Calculated properties

| compound | space group | method | result |
|---|---|---|---|
| TiC on 1.8 nm HfO2 and 0.74 nm SiO2, oxygen plane with 1 N | - | VASP (PBE) | threshold voltage -0.352 V; channel charge 16.7 10¹²/cm²; effective work function 3.85 eV |
| GaGdLa2O6 | Cmc21 | r²SCAN | largest atomic moment 6.86 μB; magnetisation 0.00 T; lead of parallel spins over the best other order -2 meV per magnetic atom |